Computed values

compound; symmetry; system; method; remark; result
beta-Si3N4; P63/m; C on Si's site next to a vacancy of N, on the N site with 3 Si neighbours at a mean 1.74 Å, net spin 1 μB at charge -2 and 0 μB at charge -3, in a metastable form at charge -2; DFT (r2SCAN); "it has rearranged away from the named sites; the same atoms are lower as another defect; from an extrapolated curve; such barriers missed their lab check, and real ones can be far lower"; classical barrier for hole capture at charge state -3 (configuration-coordinate diagram) 1.08 eV
gaseous TaCl2(OH)⁻; -; doublet, rearranged, anion of: dichloro(hydroxo)tantalum; ωB97X-D3(BJ); -; "Hirshfeld charge q(Ta) -0.04 e; Hirshfeld charge on each Cl atom -0.34 e; Ta Hirshfeld spin population 0.89; spin population (Hirshfeld) of each chlorine atom 0.06"
hexagonal Ti2AlN; P6_3/mmc, no. 194; interstitial Mg (Mg_i) diffusion; DFT (r2SCAN); a structure wasn't relaxed in its final electronic state; "m_Mg, lowest-energy state 0 Bohr magnetons; ΔV_rel (ground state) 16.9 Å^3; shortest Mg-Ti distance in the lowest-energy state 2.83 Å; shortest Mg-Al distance in the lowest-energy state 2.96 Å"
SiCl4 adsorbed on the Si-terminated (10-12) face of TaSi2 after preadsorption of 6.5 CH3 species per nm²; -; periodic surface cell of 1.53 square nanometres; RPBE//rev-vdW-DF2; "the same calculation in rev-vdW-DF2 missed its lab check on clean surfaces; the surface itself rearranges"; "ΔE_ads (negative for stable adsorption) 0.22 eV; change in adsorption energy relative to the clean surface (positive = weaker binding) -0.01 eV"
InP(110) (clean surface); -; "surface P atom (bonded to 2 F and N of the adsorbate; 0.8 Å above the adsorbate-free surface's top heavy atom) beside reacted NF3 (split into N (on In and P), 2 × F (on P) and F (on In)), areal coverage of 0.68 per square nanometer"; r2SCAN on r2SCAN+rVV10 geometries; other products may be lower; "net Bader charge of the phosphorus atom in the ground state 2.25 e; Bader charge on P in the core-hole state, including the charge of the hole 2.04 e"
diffusion of the pair of substitutional Si and a vacancy on Al sites along the (211) twin boundary in θ-CuAl2; -; -; DFT (r2SCAN); "not checked against measurements; a lower path may exist"; "[01-1] migration barrier 0.84 eV; in-plane migration barrier perpendicular to [01-1] 0.84 eV; minimum migration barrier over directions, relative to the bulk value 0.09 eV; migration barrier in the easiest direction minus the bulk's, plus the segregation energy -0.52 eV"
tetragonal PbTiO3; P4mm; Mn on Pb's site; DD-RSH-CAM; "less sure for a partly filled d or f shell; a less sure level; this method missed its lab check"; "(0/+1) defect level above the top of the valence band 1.32 eV; (0/+1) defect level below the bottom of the conduction band 2.54 eV; (-1/0) defect level above the top of the valence band 2.98 eV; (-1/0) defect level below the bottom of the conduction band 0.88 eV"
the aqueous equilibrium [In(C5H7O2)(H2O)4]²⁺ + C5H7O2⁻ ⇌ [In(C5H7O2)2(H2O)2]⁺ + 2 H2O; -; ligand, in any protonation state: acetylacetonate; r2SCAN-D4/SMD//B3LYP-D4 with 12 explicit outer waters; "the same calculation in ωB97M-V/SMD missed its lab check; the method's mean absolute error on like measurements is 2.9 log units"; log₁₀ K_bind (25 °C) 6.6